1. amorphous InGaZnO4 (cooled at 270 K/ps), O atom (bonded to 1 In, 1 Ga and 1 Zn at 1.83 to 2.13 Å), defect-free, quenched sample 1: HSE06 on r2SCAN geometries (remark: such values missed their lab check; a learned potential made the glass) ¹⁷O quadrupole coupling C_Q (eQV_zz/h) 5.42 MHz